Calculated properties

r2SCAN gives interfacial Mg at coincident Mo(110)/Ti(0001) (one impurity atom per 1.05 nm², near-coincidence match of 15:14 surface cells, in-plane rotation 0.4°, misfit accommodated by straining the titanium 1.4% and -0.6%) (remark: this method missed its lab check; an idealized interface, with no sites tried inside the Ti; the partner has distorted; a lower, rearranged form isn't counted; the host has moments that may be an artifact) a Rice-Wang strengthening energy per solute atom (positive = strengthening, negative = embrittling), solute remaining on the Ti surface of -1.20 eV and a work of separation with solute minus that without, per area (solute on the Ti side of the fracture) of -0.18 J m⁻².

r2SCAN+rVV10 predicts that a free-standing (110) film of 4 cation layers cut from rutile (P42/mnm) SnO2 (2×1 cell, with 1 × (O replaced by 2 Cl) on each face per 43 Å² cell) (remark: not checked against measurements) has an average bond length d of surface Cl atoms with 1 cation neighbor of 2.34 Å, an avg. Bader charge of surface Cl (1-fold cation-coordinated) of -0.57 e, a mean bond distance from surface Cl to its 2 nearest-neighbor cations of 2.51 Å, an average net atomic charge (Bader) of surface chlorine with 2 cation neighbors of -0.56 e, a mean bond distance from surface O to its 2 nearest-neighbor cations of 1.96 Å and an average net atomic charge (Bader) of surface oxygen with 2 cation neighbors of -1.18 e.

r2SCAN gives an O atom (bonded to 3 Ga; 2.56 Å from the defect) at an O vacancy with one H 2.2 Å away (charge -1; as H on metal; the missing O was bonded to 2 Ga and 1 Zn; the metals nearest to the vacant site are Ga at 1.6 Å, Ga at 1.7 Å, Zn at 2.4 Å, Ga at 3.0 Å and Ga at 3.1 Å) in amorphous Ga-Zn oxide (Ga:Zn = 5:1) (remark: such values missed their lab check; a learned potential made the glass; metals trap two of the electrons) a ¹⁷O quadrupolar coupling constant C_Q of 4.68 MHz and an EFG asymmetry parameter η of 0.27.

r2SCAN gives Au impurity in orthorhombic zirconium disilicide in Cmcm (chemical-potential range limited by precipitation of the pure elements or by vacancies forming spontaneously, without other compounds as competing phases) (remark: this method missed its lab check) an activation energy for Zr-vacancy-mediated diffusion at equilibrium under Zr-rich conditions, referenced to the most stable site of 11.26 eV, an equilibrium E$_a$ for Si-vacancy-assisted diffusion from the ground-state site, Zr-rich of 1.64 eV, an equilibrium E$_a$ for Zr-vacancy-assisted diffusion from the ground-state site, Si-rich of 7.30 eV and an activation energy for Si-vacancy-mediated diffusion at equilibrium under Si-rich conditions, referenced to the most stable site of 2.43 eV.

HSE06 gives a Nb-for-Mg substitution (Nb$_\text{Mg}$) in cubic magnesium zinc selenide MgZn$_7$Se$_8$ in F$\bar{4}$3m (alloy with ordered site occupancies) (remark: less sure for a partly filled d or f shell; a charge may not be stable; the host's gap may be too narrow) an E(+3/+2) - E$_{VBM}$ of 0.04 eV and an E$_{CBM}$ - E(+3/+2) of 2.46 eV.

HSE06 gives a Hf atom (bonded to 5 O at 2.00 to 2.11 Å; 2.1 Å from the defect's centre; 3.8 Å into the amorphous Hf0.5Zr0.5O2 from the SiO2/Hf0.5Zr0.5O2 interface nearest the channel's lower face) at an O vacancy (charge 0; 2.8 Å into the amorphous Hf0.5Zr0.5O2 from the SiO2/Hf0.5Zr0.5O2 interface nearest the channel's lower face) in a stack of Hf0.5Zr0.5O2/SiO2 on Si(001) (remark: one small model of the interface) a ground-state Hf partial charge from intrinsic atomic orbitals of 1.33 e.

LAK on r2SCAN geometries predicts that an H that isn't a hydroxyl's at an O vacancy holding one H (charge 0; with one electron trapped on metals) in a-InGaZnO (In:Ga:Zn = 2:3:1) (remark: not checked against measurements; a learned potential made the glass; such forms are almost never the stable ones; some sites may ionize in a larger cell; some sites aren't minima in HSE06; some sites have a separate and much higher structure than the next lower charge's) has a mean isotropic hyperfine coupling constant of ¹H over the 8 sites bonded to 1 In and 1 Ga of 62 MHz and a mean isotropic hyperfine coupling constant of ¹H over the 3 sites bonded to 1 In and 1 Zn of 114 MHz.

RPBE//rev-vdW-DF2 gives the reaction of AlF* with H* forming Al* and HF* on Al/Ru-terminated RuAl(110) (remark: this method puts whole depositions too far uphill) a ΔE$_r$ (each adsorbed species calculated separately) of 2.33 eV.

transition-state theory on PBEsol predicts that Ta/Rh(111) (single adatom) (remark: the same calculation in r2SCAN+rVV10 missed its lab check on barriers) has a rate constant k$_{hop}$(25 °C) per path, easiest direction of 220000 s⁻¹, a rate constant k$_{hop}$(100 °C) per path, easiest direction of 5.7e+06 s⁻¹, a rate constant k$_{hop}$(250 °C) per path, easiest direction of 2.3e+08 s⁻¹ and a rate constant k$_{hop}$(400 °C) per path, easiest direction of 1.8e+09 s⁻¹.

ωB97M-V/C-PCM//B3LYP-D4 gives scission of the Hf–O linkage in Hf(OH)$_3$–OY(OH)$_2$(H$_2$O) (cluster representing doped or mixed HfO$_2$) by H$_2$O$_2$ in water, with no O–O cleavage of the etchant (pathway with the entering group first bound to the metal, at 1 M etchant with 3 more explicit waters) (remark: this method missed its lab check; the metal has fewer neighbors than in many solids, so may react far more easily than its film; the metal may hold too few waters; ωB97M-V's barriers on metals are below measured ones; forms with a further bridge, which can be much lower, were left out) a ΔG‡(25 °C, largest rise from reactants or any earlier minimum) of 66.8 kJ/mol and a log10(k$_{Eyring}$/s⁻¹) per bond at 25 °C with 1 mol/L etchant of 1.1.

r2SCAN+rVV10 predicts that Ru dopant at the coincidence-site-lattice interface between Ir(111) and two stacked graphene sheets (solute density one per 0.83 nm², 13:16 coincidence cell, 13.9° rotation, graphene strained by -0.5% and -0.5%) (remark: the same calculation in r2SCAN missed its lab check; an idealized interface, with no sites tried inside the graphene) has a Rice-Wang strengthening energy per solute atom (positive = strengthening, negative = embrittling), solute remaining on the Ir surface of 0.00 eV and a work of separation with solute minus that without, per area (solute on the Ir side of the fracture) of 0.00 J m⁻².

CCSD(T)//ωB97X-D3(BJ) predicts that the gas-phase protolysis BF2CH3 + HF → BF3 + CH4 has an enthalpy of reaction at 298 K of -125.8 kJ/mol.

PBEsol ΔSCF on r2SCAN+rVV10 geometries predicts that an O atom (bonded to 2 H, and to Zr of the surface; donating an H bond to O) of intact adsorbed H2O on ZrO$_2$($\bar{1}$11) (monoclinic, hydroxylated, bridging OH at 4.5 nm⁻²) (areal coverage of 0.75 per square nanometer) (remark: its lab check passed, but had no case like this; a bond of the surface opens) has a binding energy E$_b$ of the oxygen 1s level with respect to the vacuum level of the surface without adsorbates (calibrated to one measured line) of 537.54 eV and an O 1s relative binding energy (substrate line set to zero) of 2.71 eV.

r2SCAN gives a Ta-for-Pt substitution (Ta$_\text{Pt}$) in cubic platinum dialuminide in Fm$\bar{3}$m a partial charge on tantalum from Bader analysis of -1.61 e, a Ta site moment, m(Ta) of 0 μ_B, a relaxation volume ΔV$_{rel}$ of 5.8 Å3 and a shortest tantalum-aluminum distance of 2.64 Å.

PBEsol ΔSCF on HSE06 geometries predicts that an O atom (bonded to 4 Al at 1.78 to 2.13 Å; 3.4 Å from the defect's centre; 5.1 Å into the amorphous Al2O3 from the interface at the C face (000-1) of 4H-SiC) at an O vacancy (charge +2; 5.3 Å into the amorphous Al2O3 from the interface at the C face (000-1) of 4H-SiC) in a stack of Al$_2$O$_3$/4H-SiC(0001) interface (remark: atoms' shifts narrowly missed their lab check; one small model of the interface; includes a wider rearrangement of the stack) has a ΔE$_B$(O 1s) referenced to the average line position inside the a-Al$_2$O$_3$ layer without the defect of 0.62 eV, an initial-state component of the O 1s binding-energy shift, referenced to the average peak position inside the pristine a-Al$_2$O$_3$ of 0.79 eV and a final-state contribution to the O 1s core-level shift relative to the mean line inside defect-free amorphous Al$_2$O$_3$ of -0.17 eV.

r2SCAN+rVV10 on rescaled PBEsol geometries predicts that the B step (close-packed, with a triangular microfacet) on the Ti-ended (111) surface of TiN in Fm-3m (unreconstructed, one layer high) (remark: this method missed its lab check; run without spin, though a magnetic state lies lower; the unreconstructed terrace may be unstable against steps) has a line energy of an isolated step (extrapolated from terraces 6.0 to 13.8 Å wide) of -224.8 meV/Å.